formula & symmetry & system & functional & remark & V/N [Å³ per atom] \\
\hline
Rh2CuAl & P4/mmm & - & TM & - & 12.9 \\
RbCrF6 & R-3 & - & HSE03 & doubtful & 16.4 \\
B4 MgSe & - & [11-20] axis strained uniaxially by -0.75% & LDA & - & 25.3 \\
LiGaSSe & I2_12_12_1 & ε_biax = -2% in the (010) plane & SevenNet-0 (machine-learned potential) & - & 21.8 \\
GaAlNP & R3m & ε_biax = -0.5% in the (0001) plane & TM & - & 15.3 \\
Sc6InN7 & I4/mmm & - & N12 & - & 11.2 \\
PTe & I4/mmm & - & LDA & - & 24.5 \\
ordered In0.8Ga0.2As & Imm2 & [100] axis strained uniaxially by -1% & r²SCAN & - & 27.1 \\
HfScB4 & P6/mmm & (1+1) SL & PBEsol & - & 9.8 \\
ordered BCl1.5I1.5 & P-6 & - & rVV10 & - & 33.4 \\
Ni3InSn2 & P6/mmm & ε_biax = -3% in the (0001) plane & vdW-DF-cx & - & 16.5 \\
Cd2B & P-3m1 & - & HSE06 & - & 16.3 \\